Calculated properties

PBEsol+DMFT at 600 K gives trigonal Co₂VO₆ (space group P-31m, #162) (double counting: following, bands: pbesol, kelvin: 600) a magnetic-ion character at the poorer band edge in DMFT, set to 0 if gapless or if a wide band determines the gap of 0.00 %.